First-principles data

Formula & Space group & Functional & Remark & Enthalpy of mixing ΔH_mix from the P-62m end members Pt2Ge and Pd2Ge [meV atom⁻¹] \\
\hline
Pd4Pt2Ge3 & Amm2 & AM05 & doubtful: it includes the strain energy of another functional's geometry & -25.27 \\